{"compound": "scission of surface-bound CH3N(CH)N into surface-bound CH3NN and CH on Pt(111)", "method": "rev-vdW-DF2", "remark": "not checked against measurements", "reaction energy at infinite separation of the adsorbed species [eV]": -0.78}
{"compound": "clean TiN (100) facet", "system": "reaction Ru(chd)(CO)3 → Ru(chd)(CO)2* + CO* (Ru(chd)(CO)3 = tricarbonyl(1,3-cyclohexadiene)ruthenium) at a full inhibitor layer of acetic acid (bound by AcOH → C2H3O2* + ½ H2; 5.6 per nm²), less one molecule per cell,, supercell area 1.78 nm², p_gas = 10 Pa", "method": "transition-state theory on optB88-vdW//r²SCAN+rVV10", "remark": "not checked against measurements; from a constrained structure, not a true saddle; with estimated vibrations", "activation energy for reaction out of the adsorbed state from the Arrhenius equation at 250 °C [eV]": 1.52, "base-10 logarithm of the unimolecular rate constant from the adsorbed state in s⁻¹ at 250 °C": -1.6, "log10(forward TOF / s⁻¹) at 250 °C, without the back reaction": -3.6}
{"compound": "β-Si3N4(0001) surface with 6.0 NH2 and 6.0 NH groups per nm²", "system": "C atom (in C3H12HfN3; bonded to 2 H, N and C) of the adsorbed product of the step N-Hf(NH2)(NEtMe)2* + NH3 → N-Hf(NH2)2(NEtMe)* + HNEtMe (earlier: Hf(NEtMe)4 binds at N-H and loses NEtMe as HNEtMe, then NH3 replaces the grafted group's NEtMe with NH2, releasing HNEtMe), coverage 0.67 × 10¹⁴ cm⁻²", "method": "r²SCAN ΔSCF on r²SCAN+rVV10 geometries", "remark": "its lab check passed, but had no case like this; the product may have lower forms", "C 1s BE (vs. E_vac of the adsorbate-free surface, one-point calibration to experiment) [eV]": 289.47}
{"compound": "Ru", "space_group": "P63/mmc", "system": "free-standing 0.86 nm diameter [10-10] nanowire, 20 atoms per repeat", "method": "r2SCAN meta-GGA", "remark": "not checked against measurements; magnetic here, unlike the bulk, perhaps spuriously", "per-atom excess energy E_exc vs. bulk (0 K) [eV per atom]": 1.361, "(E − E_bulk)/A at 0 K (A the nominal surface area) [J/m2]": 3.45}